Calculated properties

Crystal & Symmetry & Functional & ΔE$_{f}$ [eV per atom] \\
\hline
Hf7RuO16 & R-3m & r2SCAN0 & -3.41 \\
NbPd$_{2}$Te$_{3}$ & P2$_{1}$/m & r2SCAN+rVV10 & -0.47 \\
ThIr$_{2}$Si$_{2}$ & I4/mmm & r2SCAN & -1.13 \\
Li3CuAg4 & I4/mmm & r2SCAN & -0.10 \\
CaCo2As2 & I4/mmm & revTPSS & -0.60 \\
MnFeB$_{3}$ & Cmcm & r2SCAN & -0.29 \\
Fe10Al6B & P-31m & r2SCAN & -0.12 \\
YMgHg2 & Fm-3m & r2SCAN & -0.53 \\
Nb$_{4}$CoGe & P4/mcc & r2SCAN & -0.27 \\
LaGeS$_{3}$ & P2$_{1}$/c & r2SCAN+rVV10 & -1.48 \\
La5In3 & I4/mcm & r2SCAN+rVV10 & -0.54 \\
Na$_{2}$PdF$_{5}$ & C2/c & r2SCAN+rVV10 & -2.30 \\
Sc$_{3}$Ni$_{2}$ & P-1 & r2SCAN & -0.35 \\
Ga$_{3}$AlN$_{4}$ & Pm & r2SCAN & -0.88 \\
TaIr & Pmma & r2SCAN & -0.64 \\
AuSiP & R3m & r2SCAN+rVV10 & -0.21 \\
Na$_{2}$Cu$_{3}$O$_{6}$ & C2/m & r2SCAN & -0.91 \\
Pt$_{4}$Zn$_{3}$Al & I4/mmm & r2SCAN & -0.76 \\
InGeSe$_{3}$ & P-31m & rev-vdW-DF2 & -0.39 \\
YNi2Si2 & I4/mmm & r2SCAN & -0.87 \\
Sr$_{5}$ZrTi$_{4}$O$_{15}$ & R-3m & r2SCAN & -3.48 \\
Sb$_{4}$TeS$_{2}$ & R-3m & optB88-vdW & -0.12 \\
In$_{24}$IrAs$_{7}$Se$_{48}$ & P1 & r2SCAN+rVV10 & -0.51 \\
Ti$_{7}$Re(CO$_{3}$)$_{16}$ & P-1 & r2SCAN & -1.89 \\
BaCa$_{23}$Ti$_{4}$O$_{32}$ & Cmmm & r2SCANh & -3.26 \\
tetrathallium mercury hexaiodide & P4/mnc & r2SCAN+rVV10 & -0.64 \\
CrCoSi & Pnma & r2SCAN & -0.38 \\
GaAlSb2 & R3m & HSEsol & -0.24 \\
Cd$_{2}$ZnS$_{3}$ & Cc & r2SCAN+rVV10 & -0.84 \\
YHgCd$_{2}$ & Cmcm & r2SCAN & -0.39 \\
LaMgNi$_{2}$ & Pmma & r2SCAN & -0.22 \\
SrAs$_{2}$O$_{6}$ & P-31m & r2SCAN & -1.93 \\